We ran DFT (r2SCAN) on Fe4CoSi (P4/mmm) and found that its electrons per atom (filled shells, Fe 3d) is 6.8, its band centre from the Fermi level (filled shells, Fe 3d) is -2.53 eV, its electrons per atom (filled shells, Co 3d) is 7.8, its band centre from the Fermi level (filled shells, Co 3d) is -2.59 eV, its electrons per atom (filled shells, Si 3p) is 3.1 and its band centre from the Fermi level (filled shells, Si 3p) is -4.88 eV.
We ran DFT (r2SCAN) on Mg4PtZn3 (P4/mmm) and found that its electrons per atom (filled shells, Pt 5d) is 9.5, its band centre from the Fermi level (filled shells, Pt 5d) is -3.46 eV, its electrons per atom (filled shells, Zn 3d) is 10 and its band centre from the Fermi level (filled shells, Zn 3d) is -7.68 eV.
When K2ZrTe3O12 (R-3m) is calculated with DFT (r2SCAN), the electrons per atom (filled shells, K 3p) is 6.0, the band centre from the valence band top (filled shells, K 3p) is -11.70 eV, the electrons per atom (filled shells, Zr 4d) is 1.8, the band centre from the valence band top (filled shells, Zr 4d) is -3.05 eV, the electrons per atom (filled shells, Te 5s) is 0.6 and the band centre from the valence band top (filled shells, Te 5s) is -9.65 eV.
We ran DFT (r2SCAN) on KZn(BH4)Cl2 (P21/m) and found that its electrons per atom (filled shells, H 1s) is 1.0, its band centre from the valence band top (filled shells, H 1s) is -2.83 eV, its electrons per atom (filled shells, Cl 3p) is 5.7 and its band centre from the valence band top (filled shells, Cl 3p) is -1.07 eV.
When Nb2WFe5B2 (P4/mbm) is calculated with DFT (r2SCAN), the electrons per atom (filled shells, B 2p) is 2.7 and the band centre from the Fermi level (filled shells, B 2p) is -4.24 eV.
When C11H9CeN2O7 (P-1) is calculated with r²SCAN+rVV10, the electrons per atom (filled shells, N 2p) is 3.1, the band centre from the valence band top (filled shells, N 2p) is -6.47 eV, the electrons per atom (filled shells, H 1s) is 0.5, the band centre from the valence band top (filled shells, H 1s) is -8.03 eV, the electrons per atom (filled shells, Ce 5d) is 1.1 and the band centre from the valence band top (filled shells, Ce 5d) is -6.30 eV.
We ran DFT (r2SCAN) on ZrCoAs2 (P4/nmm) and found that its electrons per atom (filled shells, Zr 4d) is 3.1, its band centre from the Fermi level (filled shells, Zr 4d) is -3.11 eV, its electrons per atom (filled shells, Co 3d) is 7.9, its band centre from the Fermi level (filled shells, Co 3d) is -2.02 eV, its electrons per atom (filled shells, As 4s) is 1.6 and its band centre from the Fermi level (filled shells, As 4s) is -11.95 eV.
We ran DFT (r2SCAN) on Tm3Fe4Ge4 (Immm) and found that its electrons per atom (filled shells, Tm 5d) is 2.3, its band centre from the Fermi level (filled shells, Tm 5d) is -2.85 eV, its electrons per atom (filled shells, Fe 3d) is 6.7, its band centre from the Fermi level (filled shells, Fe 3d) is -2.64 eV, its electrons per atom (filled shells, Ge 4s) is 1.4 and its band centre from the Fermi level (filled shells, Ge 4s) is -9.24 eV.
We ran DFT (r2SCAN) on Pd3Pt3In2 (Pmmm) and found that its electrons per atom (filled shells, In 5p) is 2.0 and its band centre from the Fermi level (filled shells, In 5p) is -4.14 eV.
When ScHfNiIr (F-43m) is calculated with DFT (r2SCAN), the electrons per atom (filled shells, Sc 3d) is 1.9, the band centre from the Fermi level (filled shells, Sc 3d) is -2.93 eV, the electrons per atom (filled shells, Hf 5d) is 3.1, the band centre from the Fermi level (filled shells, Hf 5d) is -3.15 eV, the electrons per atom (filled shells, Ni 3d) is 8.8 and the band centre from the Fermi level (filled shells, Ni 3d) is -2.26 eV.
When In3Ga12Sn (P4/mmm) is calculated with DFT (r2SCAN), the electrons per atom (filled shells, Ga 4p) is 1.8, the band centre from the Fermi level (filled shells, Ga 4p) is -3.98 eV, the electrons per atom (filled shells, Sn 5s) is 1.4, the band centre from the Fermi level (filled shells, Sn 5s) is -6.61 eV, the electrons per atom (filled shells, Sn 5p) is 2.2 and the band centre from the Fermi level (filled shells, Sn 5p) is -3.95 eV.
We ran DFT (r2SCAN) on ZrPt6Cd (P4/mmm) and found that its electrons per atom (filled shells, Zr 4d) is 2.9, its band centre from the Fermi level (filled shells, Zr 4d) is -3.55 eV, its electrons per atom (filled shells, Pt 5d) is 9.0, its band centre from the Fermi level (filled shells, Pt 5d) is -3.23 eV, its electrons per atom (filled shells, Cd 4d) is 10 and its band centre from the Fermi level (filled shells, Cd 4d) is -8.75 eV.
When Ca6Pt2Ag (Immm) is calculated with DFT (r2SCAN), the electrons per atom (filled shells, Pt 5d) is 9.5, the band centre from the Fermi level (filled shells, Pt 5d) is -3.13 eV, the electrons per atom (filled shells, Ag 4d) is 9.9 and the band centre from the Fermi level (filled shells, Ag 4d) is -4.79 eV.
We ran r²SCAN+U on Ba2SrCu3O6 (P4/mmm) and found that its electrons per atom (filled shells, Ba 5p) is 5.9, its band centre from the Fermi level (filled shells, Ba 5p) is -10.97 eV, its electrons per atom (filled shells, Cu 3d) is 9.3, its band centre from the Fermi level (filled shells, Cu 3d) is -3.40 eV, its electrons per atom (filled shells, O 2p) is 5.2 and its band centre from the Fermi level (filled shells, O 2p) is -2.15 eV.
We ran DFT (r2SCAN) on Nd2ReC2 (Pnma) and found that its electrons per atom (filled shells, Nd 5d) is 2.1, its band centre from the Fermi level (filled shells, Nd 5d) is -2.50 eV, its electrons per atom (filled shells, Re 5d) is 5.7, its band centre from the Fermi level (filled shells, Re 5d) is -3.21 eV, its electrons per atom (filled shells, C 2p) is 3.2 and its band centre from the Fermi level (filled shells, C 2p) is -3.28 eV.
When CCl3F (Pbca) is calculated with r²SCAN+rVV10, the electrons per atom (filled shells, C 2p) is 1.6, the band centre from the valence band top (filled shells, C 2p) is -6.18 eV, the electrons per atom (filled shells, Cl 3p) is 5.0, the band centre from the valence band top (filled shells, Cl 3p) is -1.72 eV, the electrons per atom (filled shells, F 2p) is 5.3 and the band centre from the valence band top (filled shells, F 2p) is -5.09 eV.
When Ti3Co4Ge4 (Immm) is calculated with DFT (r2SCAN), the electrons per atom (filled shells, Ti 3d) is 2.9, the band centre from the Fermi level (filled shells, Ti 3d) is -2.01 eV, the electrons per atom (filled shells, Co 3d) is 7.9, the band centre from the Fermi level (filled shells, Co 3d) is -2.13 eV, the electrons per atom (filled shells, Ge 4s) is 1.4 and the band centre from the Fermi level (filled shells, Ge 4s) is -9.63 eV.
When Bi2CoO6 (P321) is calculated with r²SCAN+U, the electrons per atom (filled shells, O 2p) is 4.9 and the band centre from the Fermi level (filled shells, O 2p) is -3.56 eV.
When Hf6Zn5In (Immm) is calculated with DFT (r2SCAN), the electrons per atom (filled shells, In 5p) is 2.8 and the band centre from the Fermi level (filled shells, In 5p) is -2.94 eV.
When PdCuZnAl (P4mm) is calculated with DFT (r2SCAN), the electrons per atom (filled shells, Pd 4d) is 9.5, the band centre from the Fermi level (filled shells, Pd 4d) is -3.85 eV, the electrons per atom (filled shells, Cu 3d) is 9.8, the band centre from the Fermi level (filled shells, Cu 3d) is -3.73 eV, the electrons per atom (filled shells, Zn 3d) is 10 and the band centre from the Fermi level (filled shells, Zn 3d) is -7.69 eV.
We ran r²SCAN+rVV10 on SnTe2Se (Cmcm) and found that its electrons per atom (filled shells, Sn 5s) is 1.8, its band centre from the Fermi level (filled shells, Sn 5s) is -6.00 eV, its electrons per atom (filled shells, Sn 5p) is 1.8, its electrons per atom (filled shells, Te 5s) is 1.9, its band centre from the Fermi level (filled shells, Te 5s) is -11.39 eV and its electrons per atom (filled shells, Te 5p) is 4.0.
When lead tetraborate (Pmn21) is calculated with DFT (r2SCAN), the electrons per atom (filled shells, Pb 6s) is 1.9, the band centre from the valence band top (filled shells, Pb 6s) is -4.97 eV, the electrons per atom (filled shells, Pb 6p) is 0.8, the band centre from the valence band top (filled shells, Pb 6p) is -3.39 eV, the electrons per atom (filled shells, B 2p) is 1.1 and the band centre from the valence band top (filled shells, B 2p) is -6.54 eV.
We ran DFT (r2SCAN) on Ba3MgSi2 (Ibam) and found that its electrons per atom (filled shells, Ba 5p) is 6.0, its band centre from the valence band top (filled shells, Ba 5p) is -13.94 eV, its electrons per atom (filled shells, Si 3p) is 4.3 and its band centre from the valence band top (filled shells, Si 3p) is -1.08 eV.
When CaIn2 (Imma) is calculated with DFT (r2SCAN), the electrons per atom (filled shells, In 5s) is 1.2, the band centre from the Fermi level (filled shells, In 5s) is -6.10 eV, the electrons per atom (filled shells, In 5p) is 2.5 and the band centre from the Fermi level (filled shells, In 5p) is -2.80 eV.
When SrTaTeO6 (P-31c) is calculated with DFT (r2SCAN), the electrons per atom (filled shells, O 2p) is 4.9 and the band centre from the Fermi level (filled shells, O 2p) is -4.85 eV.
When LaCo2B6 (Immm) is calculated with DFT (r2SCAN), the electrons per atom (filled shells, B 2p) is 2.5 and the band centre from the Fermi level (filled shells, B 2p) is -5.13 eV.
When Ca3Cd2O5 (C2/m) is calculated with DFT (r2SCAN), the electrons per atom (filled shells, Cd 4d) is 10, the band centre from the valence band top (filled shells, Cd 4d) is -6.69 eV, the electrons per atom (filled shells, O 2p) is 5.4 and the band centre from the valence band top (filled shells, O 2p) is -1.62 eV.
We ran DFT (r2SCAN) on Li2Nb3Cl9 (C2/m) and found that its electrons per atom (filled shells, Nb 4d) is 3.8, its band centre from the valence band top (filled shells, Nb 4d) is -3.11 eV, its electrons per atom (filled shells, Cl 3p) is 5.4 and its band centre from the valence band top (filled shells, Cl 3p) is -4.29 eV.
We ran r²SCAN+U on SrMg30MnO32 (P4/mmm) and found that its electrons per atom (filled shells, Mn 3d) is 5.2, its band centre from the valence band top (filled shells, Mn 3d) is -2.56 eV, its electrons per atom (filled shells, O 2p) is 5.5 and its band centre from the valence band top (filled shells, O 2p) is -3.72 eV.
When KMoSbO5 (P21/c) is calculated with DFT (r2SCAN), the electrons per atom (filled shells, K 3p) is 6.0, the band centre from the valence band top (filled shells, K 3p) is -11.25 eV, the electrons per atom (filled shells, Mo 4d) is 3.4, the band centre from the valence band top (filled shells, Mo 4d) is -4.04 eV, the electrons per atom (filled shells, Sb 5s) is 1.5 and the band centre from the valence band top (filled shells, Sb 5s) is -5.47 eV.
We ran DFT (r2SCAN) on YPt8Sb2 (C2/m) and found that its electrons per atom (filled shells, Sb 5p) is 3.2 and its band centre from the Fermi level (filled shells, Sb 5p) is -5.11 eV.
We ran DFT (r2SCAN) on SrZnMnSe3 (Cmcm) and found that its electrons per atom (filled shells, Zn 3d) is 10, its band centre from the valence band top (filled shells, Zn 3d) is -7.11 eV, its electrons per atom (filled shells, Mn 3d) is 5.3, its band centre from the valence band top (filled shells, Mn 3d) is -2.99 eV, its electrons per atom (filled shells, Se 4p) is 5.2 and its band centre from the valence band top (filled shells, Se 4p) is -2.59 eV.